First-principles data

| Crystal | Space group | System | Theory | Hole effective mass (harmonic mean over directions) [m_e] | Energy relative to the unstrained structure [meV atom⁻¹] | Mean biaxial stress (tension positive) [GPa] |
|---|---|---|---|---|---|---|
| K2NaGeOF5 | I4mm | +2.25% biaxial strain in the (110) plane, other dimensions held | r²SCAN | 2.853 | 3.473 | 2.177 |